{"compound": "overall ALD reaction MoBr4(g) + 2 BH3(g) → Mo(s) + 2 BHBr2(g) + 2 H2(g)", "method": "optB88-vdW//rev-vdW-DF2", "remark": "this method missed its lab check, putting depositions too far uphill", "E_elec(products) − E_elec(reactants) [eV]": -1.96, "free energy of reaction, ΔGr, at 200 °C and a partial pressure of 1 bar for each gas [eV]": -2.47, "free energy of reaction, ΔGr, at 300 °C and a partial pressure of 1 bar for each gas [eV]": -2.56, "free energy of reaction, ΔGr, at 400 °C and a partial pressure of 1 bar for each gas [eV]": -2.64}
{"compound": "the reaction Ru(CH3)Cp(CO)2(g) + 14 H2O(g) → Ru(s) + 8 CO2(g) + 18 H2(g)", "method": "optB88-vdW//rev-vdW-DF2", "remark": "this method missed its lab check, putting depositions too far uphill", "E_elec(products) − E_elec(reactants) [eV]": 4.67, "free energy of reaction, ΔGr, at 200 °C and a partial pressure of 1 bar for each gas [eV]": -3.84, "free energy of reaction, ΔGr, at 300 °C and a partial pressure of 1 bar for each gas [eV]": -4.96, "free energy of reaction, ΔGr, at 400 °C and a partial pressure of 1 bar for each gas [eV]": -6.13}
{"compound": "the reaction Ir(C2H4)2Cp(g) + 37/4 O2(g) → Ir(s) + C2H4(g) + 7 CO2(g) + 9/2 H2O(g)", "method": "RPBE//rev-vdW-DF2", "remark": "this method missed its lab check, putting depositions too far uphill", "E_elec(products) − E_elec(reactants) [eV]": -38.80, "free energy of reaction, ΔGr, at 200 °C and a partial pressure of 1 bar for each gas [eV]": -39.93, "free energy of reaction, ΔGr, at 300 °C and a partial pressure of 1 bar for each gas [eV]": -40.22, "free energy of reaction, ΔGr, at 400 °C and a partial pressure of 1 bar for each gas [eV]": -40.50}
{"compound": "reaction Rh(C2H4)2(acac)(g) + 9/4 HCHO(g) → Rh(s) + 7/2 C2H4(g) + 17/4 CO(g) + 11/4 H2(g)", "system": "acac: acetylacetonate", "method": "rev-vdW-DF2", "remark": "this method missed its lab check, putting depositions too far uphill", "E_elec(products) − E_elec(reactants) [eV]": 4.59, "free energy of reaction, ΔGr, at 200 °C and a partial pressure of 1 bar for each gas [eV]": -1.29, "free energy of reaction, ΔGr, at 300 °C and a partial pressure of 1 bar for each gas [eV]": -2.34, "free energy of reaction, ΔGr, at 400 °C and a partial pressure of 1 bar for each gas [eV]": -3.38}